First-principles data

At the DFT (LDA) level, cubic Fe3GaN (Pm-3m) shows a density of electronic states g(E) within roughly 0.2 eV on either side of the Fermi level of 1.169 states/eV per atom.
At the DFT-r2SCAN level, tetragonal ScHfCu4 (P4/mmm) shows an electrical resistivity at 300 K of 28.0 micro-ohm cm.
At the DFT-HSE06 level, tetragonal SnSi9 (I-4) shows a calculated Eg^dir of 1.781 eV.
At the DFT-PBEsol level, Ca2SiO4 (P21/m) shows a calculated Eg^dir of 4.260 eV.
At the SCAN+rVV10 level, triclinic ScZn2SbS5O (P1) (remark: doubtful: it includes the strain energy of another functional's geometry) shows a heat of formation of -1.05 eV atom⁻¹.
According to BEEF-vdW, orthorhombic La2Ni2Zn (Immm) (remark: doubtful: it includes the strain energy of another functional's geometry) has a heat of formation of -0.38 eV atom⁻¹.
At the DFT-PBEsol level, hexagonal BaIn2 (P6_3/mmc) shows a G_Hill of 26.59 GPa, an isotropic Young's modulus in the Voigt–Reuss–Hill (VRH) scheme of 63.87 GPa, a stiffness matrix element C11 of 74.34 GPa, a stiffness matrix element C12 of 30.28 GPa, a stiffness matrix element C13 of 18.67 GPa and a stiffness matrix element C33 of 47.92 GPa.
According to HISS, rhombohedral Sc2CF2 (R-3m) (+2.25% equibiaxial strain in (0001), other strain components zero) has a calculated Eg^dir of 2.963 eV.